DFT results

With transition-state theory on optB88-vdW//r2SCAN+rVV10, we obtain for the reaction O-H* + Hf(MeCp)2Me(OMe) → O-Hf(MeCp)2Me* + MeOH (Hf(MeCp)2Me(OMe) = methoxo(methyl)bis(methylcyclopentadienyl)hafnium) on amorphous SiO2 with 4.1 OH/nm² (1.45 nm² supercell, gas pressure 10 Pa) (remark: r2SCAN+rVV10 missed its lab check on sticking probabilities; one patch of a glass that a learned potential made; the reference surface relaxed to a lower form; the slab has a lower form) a log k (base 10, k in s⁻¹) for the surface reaction from the adsorbed state at 250 °C of 4.4.